Formula, System, Method, net magnetization [μ_B/atom]
HgGd, "(110)-oriented film, ~13 Å thick, outermost Gd replaced by Mn", DFT-PBEsol, 3.1